Simulation summary

formula & symmetry & case & functional & density of states N(E) averaged over approximately E$_F$ ± 0.4 eV [states/eV per atom] \\
\hline
1T-NbTe2 & P-3m1 & Bi substituting for Te, 25% Bi & OFR2 & 0.672 \\
BaCaAu2 & P4/mmm & Rb substituting for Ba, 1 in 8 & DFT (PBEsol) & 0.618 \\